DFT results

| Crystal | Symmetry | Case | Theory | Remark | Formation enthalpy [eV] |
|---|---|---|---|---|---|
| YCuSi (yttrium copper silicide) | Pmmm, #47 | Bᵢ⁰, supercell size: 24 atoms, reference: pure elements | DFT-r2SCAN | doubtful: it includes the strain energy of another functional's geometry | 1.31 |
| ordered TiTa₂.₅Nb₀.₅ | I4/mmm, #139 | Ta_Nb⁰, supercell size: 32 atoms, reference: pure elements | DFT-r2SCAN | - | 0.01 |